Calculated properties

| crystal | symmetry | case | method | result |
|---|---|---|---|---|
| (010)-oriented orthorhombic ZnSiN₂ surface | Pmc2₁, No. 26 | - | r²SCAN | surface energy 1.4 J/m² |
| zinc-blende CdTe | F4̄3m, No. 216 | - | r2SCAN+rVV10 | mean surface energy of the equilibrium shape 0.38 J/m²; flatness of the equilibrium shape 1; elongation of the equilibrium shape 1; sphericity of the equilibrium shape 0.922; formation energy of a 5 nm particle -0.410 eV per atom |
| (221)-oriented tetragonal Ti₂Be₂Ga surface | P4/mbm, No. 127 | - | r²SCAN | surface energy 2.4 J/m² |
| tetragonal ScCo₂B₂ | I4/mmm, No. 139 | - | r²SCAN | formation energy -0.6 eV per atom |
| monoclinic ScAl₃N₄ | Cm, No. 8 | - | r²SCAN | density 3.33 g/cm³; energy above competing phases 157 meV/atom; cohesive energy 5.86 eV/atom |
| (110)-oriented chalcopyrite CuGaS₂ surface | I4̄2d, No. 122 | - | r2SCAN+rVV10 | ionization potential 5.5 eV |
| (201̄)-oriented triclinic Ni₈GeSi₇ surface | P1̄, No. 2 | treated as non-magnetic | r²SCAN | surface energy 1.9 J/m² |
| trigonal LaMg₃Al₈ | P3m1, No. 156 | - | r²SCAN | density 3.05 g/cm³; energy above competing phases 26 meV/atom; cohesive energy 3.30 eV/atom; states at Fermi level 0.34 per eV per atom |